Simulation summary

| compound | case | theory | remark | initial-state O 1s core-level shift (CLS) from the mean O binding energy in the defect-free film [eV] | initial-state oxygen 1s core-electron binding energy minus that of the same atom without the defect [eV] |
|---|---|---|---|---|---|
| amorphous InGaZnO4 cooled from the melt at 270 K/ps | O atom (bonded to 2 In and 1 Ga; 3.90 Å from the defect) at interstitial H (charge -1; as a hydroxyl; nearest metals Zn at 2.2 Å, Zn at 2.3 Å, In at 2.5 Å, In at 2.6 Å and In at 2.7 Å) | r2SCAN | not checked against measurements; a learned potential made the glass; metals trap two of the electrons, and in HSE06 such forms are almost never as stable as charge +1; includes a lasting rearrangement of the glass; without the cell's charged background, about 0.2 eV higher per unit of positive charge; with the core hole its sign may differ | 0.07 | -0.38 |